DFT results

[rev-vdW-DF2] CH3CCH2 adsorbed on Cu(111): shortest interfacial C–Cu bond, adsorbate C to surface Cu = 1.99 Å, longest carbon-hydrogen bond length in the adsorbate = 1.11 Å, longest C–C bond in the adsorbed species = 1.52 Å